Compound; Case; Theory; Remark; Base-10 logarithm of the defect diffusivity in cm²/s at 100 °C in the +1 charge state; Base-10 logarithm of the defect diffusivity in cm²/s at 200 °C in the +1 charge state; Base-10 logarithm of the defect diffusivity in cm²/s at 300 °C in the +1 charge state; Base-10 logarithm of the defect diffusivity in cm²/s at 400 °C in the +1 charge state
interstitial hydrogen in amorphous InGaZnO4 quenched at 3 K/ps; 168-atom sample no. 7; HSE06 (relaxed in HSE06) + transition-state theory with r2SCAN prefactors; "a learned potential made the glass; the activation energy is too high, to judge by measurements"; -14.9; -12.0; -10.2; -8.9
interstitial H in amorphous Ga-Zn oxide (Ga:Zn = 1:5); 150-atom sample no. 3; HISS + transition-state theory with r2SCAN prefactors; "a learned potential made the glass; the activation energy is too high, to judge by measurements"; -17.0; -13.7; -11.5; -10.0